r2SCAN meta-GGA run on PdHgPb4 (#97), -1% strain applied along the [001] axis finished: volume = 26.4 Å³ per atom